Simulation summary

low-density non-crystalline InGaZnO₄ (mass density 5.53 g/cm³), O atom (bonded to 1 In and 2 Ga; 3.62 Å from the defect) at an O vacancy holding one H (charge -1; as H on metal; the missing O was bonded to 2 In and 1 Zn; nearest metals In at 2.0 Å, In at 2.1 Å, Zn at 2.7 Å, Zn at 3.5 Å and In at 3.6 Å)
functional: r2SCAN
remark: not checked against measurements; a learned potential made the glass; it may ionize in a larger cell; metals trap two of the electrons, and in HSE06 such forms are almost never as stable as charge +1; without the cell's charged background, about 0.2 eV higher per unit of positive charge; with the core hole its sign may differ
initial-state O 1s binding-energy shift (relative to its element's mean in the defect-free film): 0.01 eV
initial-state O 1s binding-energy shift (relative to the same atom without the defect): 0.09 eV